When cubic ordered CdTe$_{0.25}$S$_{0.75}$ in P-43m, #215 is calculated with SCAN+rVV10, the E$_{mix}$ (ref. CdTe and CdS, both F-43m) is 33.37 meV/atom.

We ran HSE06 on cubic ordered CdTe$_{0.75}$S$_{0.25}$ in P-43m, #215 (remark: doubtful: it includes the strain energy of another functional's geometry) and found that its E$_{mix}$ (ref. CdTe and CdS, both F-43m) is 28.74 meV/atom.